compound, symmetry, system, functional, C_Q(¹¹B) [MHz], asymmetry parameter η, spin density integrated over the atom's Voronoi cell [electrons], atomic s spin population ρ_s (PAW sphere) [electrons], atomic p spin population ρ_p (PAW sphere) [electrons]
h-BN, P63/mmc, "B on N's site next to a vacancy of N, at the measured lattice, charge 0, spin 1/2, about Cs symmetry, nucleus: B with 2 N at 1.44 to 1.47 Å and 1 B at 1.63 Å, 1.63 Å from the atom with the most spin", HSE06, 4.39, 0.49, 0.059, -0.001, 0.019